First-principles data

We ran PBEsol on ordered Mg$_{0.4}$Zn$_{0.6}$O [Imm2] and found that its static dielectric constant κ is 8.

When KNaCa2I2Br4 [Amm2] is calculated with r2SCAN, the static dielectric constant κ is 8.

We ran PBEsol on GaPSSe$_{3}$ [P1] (biaxial ε$_{∥}$ = +0.5%, (001) plane) and found that its static dielectric constant κ is 11.

We ran PBEsol on GaAuHf [F-43m] (remark: doubtful) and found that its static dielectric constant κ is 23.

We ran r2SCAN on zinc hexafluorozirconate (ZnZrF$_{6}$) [R-3] (-1.6% [0001] uniaxial strain) and found that its static dielectric constant κ is 7.

When NaLa2TaO6 [P21/c] (+3% uniaxial strain along [100]) is calculated with PBEsol, the static dielectric constant κ is 32.

When Ca4As2BrI [R-3m] (+4.5% shear strain between [11-20] and [1-100]) is calculated with r2SCAN, the static dielectric constant κ is 13.

We ran r2SCAN+D4 on CdBeSe$_{2}$ [I-42d] and found that its static dielectric constant κ is 9.

When calcium metaplumbate (CaPbO$_{3}$) [R-3] (in the CaSnO$_{3}$ lattice) is calculated with PBEsol, the static dielectric constant κ is 11.

When Cu2CdSiSe2Te2 [C2] is calculated with r2SCAN (remark: doubtful), the static dielectric constant κ is 12.

When Zn2SnSiN4 [I-4] (-1% biaxial strain in the (001) plane) is calculated with r2SCAN+D3(BJ), the static dielectric constant κ is 10.

When Y$_{2}$K$_{2}$Se$_{3}$S [Cm] is calculated with PBEsol (remark: doubtful: it relaxed to a cell whose proportions differ from the given one's by over 8%), the static dielectric constant κ is 13.

We ran r2SCAN on Cd$_{4}$BeTe$_{5}$ [I-4] (under 2 GPa) and found that its static dielectric constant κ is 10.

When lead metastannate (PbSnO$_{3}$) [R-3] is calculated with r2SCAN, the static dielectric constant κ is 9. As measured, PbSnO3 (phase not stated) has a static permittivity of 12 (ceramic, 293 K, at 1 MHz, high dielectric loss).

When Mg$_{2}$HgBeS$_{4}$ [R3m] is calculated with r2SCAN, the static dielectric constant κ is 10.

We ran r2SCAN on Rb2SeO2F4 [I4/m] (on the lattice of Rb2TeO2F4) and found that its static dielectric constant κ is 6.